Calculated properties

Within transition-state theory with Eckart tunneling on r2SCAN-D4//ωB97X-D3(BJ), the gas-phase protolysis RuF5 + (CH3)2NNH2 → Ru(CH3N(CH3)NH)F4 + HF (remark: the same calculation in ωB97M-V missed its lab check on rates; in ωB97M-V at 300 °C it's limited by collisions, so only an upper bound; needs a change of spin, so may be far slower; overstated, as the saddle lies below the reactants) is found to have a log10 of the second-order rate constant (cm^3 molecule^-1 s^-1) for the S = 3/2 pathway at 100 °C in the infinite-pressure limit of -9.5, a log10 of the second-order rate constant (cm^3 molecule^-1 s^-1) for the S = 3/2 pathway at 200 °C in the infinite-pressure limit of -9.4, a log10 of the second-order rate constant (cm^3 molecule^-1 s^-1) for the S = 3/2 pathway at 300 °C in the infinite-pressure limit of -9.4 and a log10 of the second-order rate constant (cm^3 molecule^-1 s^-1) for the S = 3/2 pathway at 400 °C in the infinite-pressure limit of -9.4. Within transition-state theory with Eckart tunneling on ωB97M-V//ωB97X-D3(BJ), the gas-phase oxidative addition of CH3CH2I to the rhodium complex Rh(hfac)(CO), yielding Rh(C2H5)(hfac)I(CO) (hfac: hexafluoroacetylacetonate) (remark: this method missed its lab check on rates; overstated, as the saddle lies below the reactants; may be far slower at low pressure; backside and radical paths weren't searched) is found to have a log10 k_HPL at 100 °C (k in cm³/molecule/s) of -11.1, a log10 k_HPL at 200 °C (k in cm³/molecule/s) of -12.0, a log10 k_HPL at 300 °C (k in cm³/molecule/s) of -12.7 and a log10 k_HPL at 400 °C (k in cm³/molecule/s) of -13.1. Within transition-state theory with Eckart tunneling on CCSD(T)//ωB97X-D3(BJ), the vapor-phase conversion of Ti(CH3)Cl3 and CH3 into Ti(CH3)Cl2 and CH3Cl by an abstraction mechanism (remark: not checked against measurements; its basis overbinds saddles with such heavy atoms, so the barrier is probably too low) is found to have a log10 k_HPL at 100 °C (k in cm³/molecule/s) of -22.0, a log10 k_HPL at 200 °C (k in cm³/molecule/s) of -19.9, a log10 k_HPL at 300 °C (k in cm³/molecule/s) of -18.6 and a log10 k_HPL at 400 °C (k in cm³/molecule/s) of -17.6. Within transition-state theory with Eckart tunneling on CCSD(T)//ωB97X-D3(BJ), the exchange reaction SiH2ClCH3(g) + Al(CH3)3(g) → SiH2(CH3)2(g) + Al(CH3)2Cl(g) (remark: not checked against measurements) is found to have a log10 k_HPL at 100 °C (k in cm³/molecule/s) of -27.6, a log10 k_HPL at 200 °C (k in cm³/molecule/s) of -25.0, a log10 k_HPL at 300 °C (k in cm³/molecule/s) of -23.2 and a log10 k_HPL at 400 °C (k in cm³/molecule/s) of -21.9. the gas-phase protolysis Ga(C2H5)I2 + HI → GaI3 + C2H6 was studied in transition-state theory with Eckart tunneling on PW6B95-D3(BJ)//ωB97X-D3(BJ) (remark: the same calculation in ωB97M-V missed its lab check on rates), where its log10 k_HPL at 100 °C (k in cm³/molecule/s) equals -20.2, its log10 k_HPL at 200 °C (k in cm³/molecule/s) equals -18.9, its log10 k_HPL at 300 °C (k in cm³/molecule/s) equals -18.0 and its log10 k_HPL at 400 °C (k in cm³/molecule/s) equals -17.4. Within transition-state theory with Eckart tunneling on PBE0-D3(BJ)//ωB97X-D3(BJ), gas-phase CH3OH activation by Pt(CH3)2(CO) through oxidative addition to yield PtH(CH3O)(CH3)2(CO) (remark: the same calculation in ωB97M-V missed its lab check on rates; may be far slower at low pressure) is found to have a log10 k_HPL at 100 °C (k in cm³/molecule/s) of -29.5, a log10 k_HPL at 200 °C (k in cm³/molecule/s) of -26.3, a log10 k_HPL at 300 °C (k in cm³/molecule/s) of -24.2 and a log10 k_HPL at 400 °C (k in cm³/molecule/s) of -22.7. Within transition-state theory with Eckart tunneling on CCSD(T)//ωB97X-D3(BJ), SiHClI2 + HCl → SiCl2I2 + H2 (gas-phase protonolysis) (remark: the same calculation in ωB97M-V missed its lab check on rates; its basis overbinds saddles with such heavy atoms, so the barrier is probably too low) is found to have a log10 k_HPL at 100 °C (k in cm³/molecule/s) of -39.0, a log10 k_HPL at 200 °C (k in cm³/molecule/s) of -33.7, a log10 k_HPL at 300 °C (k in cm³/molecule/s) of -30.1 and a log10 k_HPL at 400 °C (k in cm³/molecule/s) of -27.6. Within transition-state theory with Eckart tunneling on PW6B95-D3(BJ)//ωB97X-D3(BJ), the gas-phase oxidative addition Rh(C2H4)2(acac) + SiH2Cl2 → RhH(SiHCl2)(C2H4)2(acac) (acac: acetylacetonate) (remark: the same calculation in ωB97M-V missed its lab check on rates; may be far slower at low pressure) is found to have a log10 k_HPL at 100 °C (k in cm³/molecule/s) of -17.1, a log10 k_HPL at 200 °C (k in cm³/molecule/s) of -16.7, a log10 k_HPL at 300 °C (k in cm³/molecule/s) of -16.5 and a log10 k_HPL at 400 °C (k in cm³/molecule/s) of -16.3. Within transition-state theory with Eckart tunneling on ωB97M-V//ωB97X-D3(BJ), Hf(CH3O)2Cl2 + CH3OH → Hf(CH3O)3Cl + HCl (gas-phase protonolysis) (remark: this method missed its lab check on rates) is found to have a log10 k_HPL at 100 °C (k in cm³/molecule/s) of -16.2, a log10 k_HPL at 200 °C (k in cm³/molecule/s) of -15.9, a log10 k_HPL at 300 °C (k in cm³/molecule/s) of -15.6 and a log10 k_HPL at 400 °C (k in cm³/molecule/s) of -15.4. Within transition-state theory with Eckart tunneling on PW6B95-D3(BJ)//ωB97X-D3(BJ), the exchange reaction TaH2Br3(g) + AlH3(g) → TaH3Br2(g) + AlH2Br(g) (remark: not checked against measurements; in ωB97M-V at 300 °C it's limited by collisions, so only an upper bound; overstated, as the saddle lies below the reactants; the pair may be trapped as a complex) is found to have a log10 k_HPL at 100 °C (k in cm³/molecule/s) of -9.4, a log10 k_HPL at 200 °C (k in cm³/molecule/s) of -9.3, a log10 k_HPL at 300 °C (k in cm³/molecule/s) of -9.3 and a log10 k_HPL at 400 °C (k in cm³/molecule/s) of -9.3. the gas-phase protolysis Ti(CH3)Cl3 + N2H4 → Ti(NH2NH)Cl3 + CH4 was studied in transition-state theory with Eckart tunneling on PW6B95-D3(BJ)//ωB97X-D3(BJ) (remark: the same calculation in ωB97M-V missed its lab check on rates), where its log10 k_HPL at 100 °C (k in cm³/molecule/s) equals -18.0, its log10 k_HPL at 200 °C (k in cm³/molecule/s) equals -17.4, its log10 k_HPL at 300 °C (k in cm³/molecule/s) equals -17.0 and its log10 k_HPL at 400 °C (k in cm³/molecule/s) equals -16.6. the gas-phase protolysis TiCpCl3 + N2H4 → Ti(NH2NH)Cl3 + CpH was studied in transition-state theory with Eckart tunneling on PBE0-D3(BJ)//ωB97X-D3(BJ) (remark: the same calculation in ωB97M-V missed its lab check on rates), where its log10 k_HPL at 100 °C (k in cm³/molecule/s) equals -26.6, its log10 k_HPL at 200 °C (k in cm³/molecule/s) equals -24.4, its log10 k_HPL at 300 °C (k in cm³/molecule/s) equals -22.8 and its log10 k_HPL at 400 °C (k in cm³/molecule/s) equals -21.7. WH2(O)F2 + H2 → WH3(O)F + HF (gas-phase protonolysis) was studied in transition-state theory with Eckart tunneling on r2SCAN-D4//ωB97X-D3(BJ) (ωB97X-V for some structures) (remark: the same calculation in ωB97M-V missed its lab check on rates), where its log10 k_HPL at 100 °C (k in cm³/molecule/s) equals -26.8, its log10 k_HPL at 200 °C (k in cm³/molecule/s) equals -23.7, its log10 k_HPL at 300 °C (k in cm³/molecule/s) equals -21.7 and its log10 k_HPL at 400 °C (k in cm³/molecule/s) equals -20.3. Within transition-state theory with Eckart tunneling on ωB97M-V//ωB97X-D3(BJ), Mo(OH)3F3 + H2O → Mo(OH)4F2 + HF (gas-phase protonolysis) (remark: this method missed its lab check on rates) is found to have a log10 k_HPL at 100 °C (k in cm³/molecule/s) of -20.4, a log10 k_HPL at 200 °C (k in cm³/molecule/s) of -19.1, a log10 k_HPL at 300 °C (k in cm³/molecule/s) of -18.2 and a log10 k_HPL at 400 °C (k in cm³/molecule/s) of -17.6. Within transition-state theory with Eckart tunneling on PBE0-D3(BJ)//ωB97X-D3(BJ), the gas-phase ligand exchange Ni(acac)2 + Al(CH3)2Cl → Ni(acac)Cl + Al(acac)(CH3)2 (acac: acetylacetonate) (remark: not checked against measurements; in ωB97M-V at 300 °C it's limited by collisions, so only an upper bound; a ground state's spin is unsure; overstated, as the saddle lies below the reactants) is found to have a log10 k_HPL at 100 °C (k in cm³/molecule/s) of -9.6, a log10 k_HPL at 200 °C (k in cm³/molecule/s) of -9.7, a log10 k_HPL at 300 °C (k in cm³/molecule/s) of -10.6 and a log10 k_HPL at 400 °C (k in cm³/molecule/s) of -11.5. the gas-phase ligand exchange ScBr3 + SiF4 → ScBr2F + SiBrF3 was studied in transition-state theory with Eckart tunneling on PBE0-D3(BJ)//ωB97X-D3(BJ) (remark: not checked against measurements; part of the path wasn't followed, so the barrier may be higher), where its log10 k_HPL at 100 °C (k in cm³/molecule/s) equals -15.9, its log10 k_HPL at 200 °C (k in cm³/molecule/s) equals -15.6, its log10 k_HPL at 300 °C (k in cm³/molecule/s) equals -15.3 and its log10 k_HPL at 400 °C (k in cm³/molecule/s) equals -15.1. the protolysis WO2Cl2 + HN(CH3)2 → WO2(N(CH3)2)Cl + HCl (gas phase) was studied in transition-state theory with Eckart tunneling on r2SCAN-D4//ωB97X-D3(BJ) (remark: the same calculation in ωB97M-V missed its lab check on rates), where its log10 k_HPL at 100 °C (k in cm³/molecule/s) equals -18.5, its log10 k_HPL at 200 °C (k in cm³/molecule/s) equals -17.7, its log10 k_HPL at 300 °C (k in cm³/molecule/s) equals -17.1 and its log10 k_HPL at 400 °C (k in cm³/molecule/s) equals -16.7. Within transition-state theory with Eckart tunneling on ωB97M-V//ωB97X-D3(BJ), the gas-phase protolysis MoO2(acac)2 + CH3CH(CH3)OH → MoO2(CH3CH(CH3)O)(acac) + Hacac (Hacac: acetylacetone (enol), acac: acetylacetonate) (remark: this method missed its lab check on rates; overstated, as the saddle lies below the reactants) is found to have a log10 k_HPL at 100 °C (k in cm³/molecule/s) of -13.9, a log10 k_HPL at 200 °C (k in cm³/molecule/s) of -14.4, a log10 k_HPL at 300 °C (k in cm³/molecule/s) of -14.7 and a log10 k_HPL at 400 °C (k in cm³/molecule/s) of -14.8. the vapor-phase abstraction reaction of (ethylbenzene)(1,3-butadiene)ruthenium with NH2 to Ru(cyclo[C(CH2CH2)CHCHCHCHCH])(CH2CHCHCH2) + NH3 (PhEt: ethylbenzene) was studied in transition-state theory with Eckart tunneling on r2SCAN-D4//ωB97X-D3(BJ) (remark: not checked against measurements), where its log10 k_HPL at 100 °C (k in cm³/molecule/s) equals -15.4, its log10 k_HPL at 200 °C (k in cm³/molecule/s) equals -15.2, its log10 k_HPL at 300 °C (k in cm³/molecule/s) equals -14.9 and its log10 k_HPL at 400 °C (k in cm³/molecule/s) equals -14.7. gas-phase GeH4 activation by Pt(CH2CHCH2)2 through oxidative addition to yield PtH(CH2CHCH2)2(GeH3) was studied in transition-state theory with Eckart tunneling on ωB97M-V//ωB97X-D3(BJ) (remark: this method missed its lab check on rates; may be far slower at low pressure), where its log10 k_HPL at 100 °C (k in cm³/molecule/s) equals -18.0, its log10 k_HPL at 200 °C (k in cm³/molecule/s) equals -17.0, its log10 k_HPL at 300 °C (k in cm³/molecule/s) equals -16.3 and its log10 k_HPL at 400 °C (k in cm³/molecule/s) equals -15.7. Within transition-state theory with Eckart tunneling on r2SCAN-D4//ωB97X-D3(BJ), the gas-phase protolysis W((CH3)3CN)2(N(CH3)2)2 + HCOOH → W((CH3)3CN)2(N(CH3)2)(HCOO) + HN(CH3)2 (remark: the same calculation in ωB97M-V missed its lab check on rates; a lower saddle may exist; overstated, as the saddle lies below the reactants) is found to have a log10 k_HPL at 100 °C (k in cm³/molecule/s) of -10.6, a log10 k_HPL at 200 °C (k in cm³/molecule/s) of -11.7, a log10 k_HPL at 300 °C (k in cm³/molecule/s) of -12.4 and a log10 k_HPL at 400 °C (k in cm³/molecule/s) of -12.8. the gas-phase protolysis Si(CH3)4 + CH3SH → Si(CH3)3(SCH3) + CH4 was studied in transition-state theory with Eckart tunneling on ωB97M-V//ωB97X-D3(BJ) (remark: this method missed its lab check on rates), where its log10 k_HPL at 100 °C (k in cm³/molecule/s) equals -45.7, its log10 k_HPL at 200 °C (k in cm³/molecule/s) equals -39.1, its log10 k_HPL at 300 °C (k in cm³/molecule/s) equals -34.7 and its log10 k_HPL at 400 °C (k in cm³/molecule/s) equals -31.5. the gas-phase reaction RuCp2 + Si(NH2)4 → Ru(NH2)Cp + Si(NH2)3(cyclo[CHCHCHCHCH]) (second reactant: a molecular model of an amino group; surface modeled: silicon nitride) was studied in transition-state theory with Eckart tunneling on PBE0-D3(BJ)//ωB97X-D3(BJ) (remark: not checked against measurements; in ωB97M-V at 300 °C it's limited by the products' separation, so only an upper bound; a second search found a slower path, over a saddle), where its log10 k_HPL at 200 °C (k in cm³/molecule/s) equals -43.3, its log10 k_HPL at 300 °C (k in cm³/molecule/s) equals -36.8 and its log10 k_HPL at 400 °C (k in cm³/molecule/s) equals -32.9. Within transition-state theory with Eckart tunneling on r2SCAN-D4//ωB97X-D3(BJ), the gas-phase protolysis MoF6 + CH3C(O)OH → Mo(CH3C(O)O)F5 + HF (remark: the same calculation in ωB97M-V missed its lab check on rates) is found to have a log10 k_HPL at 100 °C (k in cm³/molecule/s) of -18.9, a log10 k_HPL at 200 °C (k in cm³/molecule/s) of -17.9, a log10 k_HPL at 300 °C (k in cm³/molecule/s) of -17.3 and a log10 k_HPL at 400 °C (k in cm³/molecule/s) of -16.8. the gas-phase protonolysis Al(CH3CH(CH3)O)(CH3)2 + CH3OH → Al(CH3O)(CH3)2 + CH3CH(CH3)OH was studied in transition-state theory with Eckart tunneling on CCSD(T)//ωB97X-D3(BJ) (remark: the same calculation in ωB97M-V missed its lab check on rates; overstated, as the saddle lies below the reactants), where its log10 k_HPL at 100 °C (k in cm³/molecule/s) equals -9.7, its log10 k_HPL at 200 °C (k in cm³/molecule/s) equals -9.6, its log10 k_HPL at 300 °C (k in cm³/molecule/s) equals -10.0 and its log10 k_HPL at 400 °C (k in cm³/molecule/s) equals -10.7. Within transition-state theory with Eckart tunneling on PBE0-D3(BJ)//ωB97X-D3(BJ), the gas-phase protolysis TiBr2I2 + HI → TiBrI3 + HBr (remark: the same calculation in ωB97M-V missed its lab check on rates) is found to have a log10 k_HPL at 100 °C (k in cm³/molecule/s) of -20.0, a log10 k_HPL at 200 °C (k in cm³/molecule/s) of -18.5, a log10 k_HPL at 300 °C (k in cm³/molecule/s) of -17.5 and a log10 k_HPL at 400 °C (k in cm³/molecule/s) of -16.7. the gas-phase ligand exchange Sc(Me-amd)Cp2 + Si2H6 → ScHCp2 + CH3NC(CH3)N(CH3)SiH2SiH3 (Me-amd: N,N'-dimethylacetamidinate) was studied in transition-state theory with Eckart tunneling on PW6B95-D3(BJ)//ωB97X-D3(BJ) (remark: not checked against measurements), where its log10 k_HPL at 100 °C (k in cm³/molecule/s) equals -29.1, its log10 k_HPL at 200 °C (k in cm³/molecule/s) equals -24.7, its log10 k_HPL at 300 °C (k in cm³/molecule/s) equals -22.1 and its log10 k_HPL at 400 °C (k in cm³/molecule/s) equals -21.0. Si(CH3)4 + CH3CH2OH → Si(CH3)3(OCH2CH3) + CH4 (gas-phase protonolysis) was studied in transition-state theory with Eckart tunneling on PBE0-D3(BJ)//ωB97X-D3(BJ) (remark: the same calculation in ωB97M-V missed its lab check on rates), where its log10 k_HPL at 100 °C (k in cm³/molecule/s) equals -39.7, its log10 k_HPL at 200 °C (k in cm³/molecule/s) equals -34.4, its log10 k_HPL at 300 °C (k in cm³/molecule/s) equals -30.9 and its log10 k_HPL at 400 °C (k in cm³/molecule/s) equals -28.4. the exchange reaction TiH(CH3)Cl2(g) + SiH4(g) → TiH2(CH3)Cl(g) + SiH3Cl(g) was studied in transition-state theory with Eckart tunneling on PBE0-D3(BJ)//ωB97X-D3(BJ) (remark: not checked against measurements), where its log10 k_HPL at 100 °C (k in cm³/molecule/s) equals -27.1, its log10 k_HPL at 200 °C (k in cm³/molecule/s) equals -24.2, its log10 k_HPL at 300 °C (k in cm³/molecule/s) equals -22.3 and its log10 k_HPL at 400 °C (k in cm³/molecule/s) equals -20.9. the exchange reaction SiHI2CH3(g) + Al(CH3)3(g) → SiI2(CH3)2(g) + AlH(CH3)2(g) was studied in transition-state theory with Eckart tunneling on r2SCAN-D4//ωB97X-D3(BJ) (remark: not checked against measurements), where its log10 k_HPL at 100 °C (k in cm³/molecule/s) equals -26.4, its log10 k_HPL at 200 °C (k in cm³/molecule/s) equals -24.2, its log10 k_HPL at 300 °C (k in cm³/molecule/s) equals -22.7 and its log10 k_HPL at 400 °C (k in cm³/molecule/s) equals -21.7. Within transition-state theory with Eckart tunneling on PBE0-D3(BJ)//ωB97X-D3(BJ), the gas-phase abstraction Co(acac)2 + CH3 → Co(CH3C(O)CHC(CH2)O)(acac) + CH4 (acac: acetylacetonate) (remark: not checked against measurements) is found to have a log10 k_HPL at 100 °C (k in cm³/molecule/s) of -15.3, a log10 k_HPL at 200 °C (k in cm³/molecule/s) of -14.8, a log10 k_HPL at 300 °C (k in cm³/molecule/s) of -14.4 and a log10 k_HPL at 400 °C (k in cm³/molecule/s) of -14.1. Within transition-state theory with Eckart tunneling on PW6B95-D3(BJ)//ωB97X-D3(BJ), the gas-phase protolysis RuCl2(CO)3 + HI → RuClI(CO)3 + HCl (remark: the same calculation in ωB97M-V missed its lab check on rates; in ωB97M-V at 300 °C it's limited by collisions, so only an upper bound; overstated, as the saddle lies below the reactants) is found to have a log10 k_HPL at 100 °C (k in cm³/molecule/s) of -9.6, a log10 k_HPL at 200 °C (k in cm³/molecule/s) of -9.6, a log10 k_HPL at 300 °C (k in cm³/molecule/s) of -9.5 and a log10 k_HPL at 400 °C (k in cm³/molecule/s) of -9.5.